| Crystal | Method | Remark | Highest occupied level relative to the bulk valence band maximum [eV] | Lowest empty level relative to the bulk conduction band minimum [eV] |
|---|---|---|---|---|
| (101)/[010] symmetric tilt GB of rutile TiO2 | DFT (r2SCAN) | from thin grains and few k-points, so it can be tenths of an eV off; may depend on the cell's size; a lower structure may exist | -0.06 | 0.07 |